Simulation summary

We ran HSE06-D3(BJ)//r2SCAN+rVV10 on the reaction O-H* + Ta(NtBu)(NEtMe)3 → O-Ta(NtBu)(NEtMe)2* + HNEtMe (first ligand exchange) on α-cristobalite SiO2(101) with 4.9 single silanols per nm² (1.63 nm² cell) (remark: not checked against measurements) and found that its binding energy of the reactant to the surface (negative if bound) is -1.29 eV, its final-state energy with the by-product desorbed, referenced to the isolated reactants is -1.56 eV, its reaction energy from separated reactants to separated products at the most favorable site found is -1.79 eV, its E(adsorbed products before desorption) − E(separated reactants) is -1.93 eV and its energy required to desorb the gaseous product is 0.36 eV.